Se vacancy with added NH near the interface of amorphous HfO2 on monolayer WSe2, 1L-WSe2 side of interface 1, defect-interface separation 1.6 Å
functional: HISS
remark: one site in one model; one charge is only metastable; the passivant doesn't stay bonded at the defect; the same calculation in HSE06 missed its lab check
ε(+2/+1) − E_VBM (monolayer WSe2): -0.27 eV
ε(+1/0) − E_VBM (monolayer WSe2): -0.02 eV

a W vacancy near the interface of amorphous Al2O3 on monolayer WSe2, 3.2 Å into the monolayer WSe2 from interface 2, at a site bonded to 6 Se
functional: TASK
remark: one site in one model; a metastable level in HSE06; the carrier is trapped on other atoms nearby; the same calculation in HSE06 missed its lab check
ε(-1/-2) − E_VBM (monolayer WSe2): 1.17 eV